First-principles data

Ge3SiSn3 (Imm2, no. 44), neutral Sn vacancy (VSn) (site 2 of 6), 28-atom supercell, elemental reference states | HSE06 (remark: doubtful: it includes the strain energy of another functional's geometry) | formation energy E_f: 2.31 eV
Bi2S2Se (Immm), (100) surface, 12.2 Å film | revTPSS (remark: doubtful: it includes the strain energy of another functional's geometry) | surface energy γ: 0.29 J/m2